First-principles data

* Ca3PtCu (space group Pmmn): r2SCAN nearest neighbours (Pt–Cu) 2.50 Å, nearest neighbours (Ca–Pt) 2.93 Å
* TlPuH2Cl8 (space group P-1): r2SCAN+rVV10 nearest neighbours (H–Cl) 1.30 Å, nearest neighbours (Pu–Cl) 2.48 Å, nearest neighbours (Tl–Cl) 3.17 Å
* Cs3ThBr7 (space group Cm): r2SCAN+rVV10 nearest neighbours (Th–Br) 2.87 Å, nearest neighbours (Cs–Br) 3.46 Å
* Y3MnPt12 (space group P4/mmm): r2SCAN nearest neighbours (Mn–Pt) 2.75 Å, nearest neighbours (Pt–Pt) 2.75 Å, nearest neighbours (Y–Pt) 2.87 Å
* Ba2Sr3As3 (space group P63/mcm): r2SCAN+rVV10 nearest neighbours (Sr–As) 3.12 Å, nearest neighbours (Ba–As) 3.41 Å
* WNiRhIr (space group I-4m2): r2SCAN nearest neighbours (Ni–Rh) 2.66 Å, nearest neighbours (W–Ir) 2.66 Å, nearest neighbours (W–Rh) 2.66 Å
* CaPt5P (space group P4/mmm): r2SCAN nearest neighbours (Pt–P) 2.44 Å, nearest neighbours (Ca–Pt) 2.81 Å
* C10H17Cl5ORuS2 (space group P-1): r2SCAN+rVV10 nearest neighbours (H–C) 1.09 Å, nearest neighbours (C–O) 1.16 Å, nearest neighbours (C–Cl) 1.77 Å, nearest neighbours (C–S) 1.82 Å, nearest neighbours (Ru–C) 1.82 Å, nearest neighbours (Ru–Cl) 2.40 Å
* Zr3AuO (space group Cmcm): r2SCAN nearest neighbours (Zr–O) 2.28 Å, nearest neighbours (Zr–Au) 2.85 Å
* Mg2Mn3O8 (space group R-3m): r2SCAN+U nearest neighbours (Mn–O) 1.90 Å, nearest neighbours (Mg–O) 2.05 Å
* CsNbMoO6 (space group P3): r2SCAN nearest neighbours (Mo–O) 1.81 Å, nearest neighbours (Nb–O) 1.87 Å, nearest neighbours (Cs–O) 3.06 Å
* VMoAl (space group P3m1): r2SCAN nearest neighbours (V–Mo) 2.59 Å, nearest neighbours (Al–Al) 2.68 Å
* C17H15NO (space group P-1): r2SCAN+rVV10 nearest neighbours (H–N) 1.03 Å, nearest neighbours (C–H) 1.08 Å, nearest neighbours (C–O) 1.23 Å, nearest neighbours (C–C) 1.35 Å
* Nb5W2Mo5 (space group C2/m): r2SCAN nearest neighbours (Nb–W) 2.74 Å, nearest neighbours (W–Mo) 2.74 Å, nearest neighbours (Nb–Mo) 2.76 Å
* Y3Ag2Al (space group P4/mmm): r2SCAN nearest neighbours (Y–Ag) 3.11 Å, nearest neighbours (Y–Al) 3.13 Å
* Ba3Au4Zn7 (space group C2/m): r2SCAN nearest neighbours (Zn–Zn) 2.52 Å, nearest neighbours (Au–Zn) 2.63 Å, nearest neighbours (Ba–Au) 3.19 Å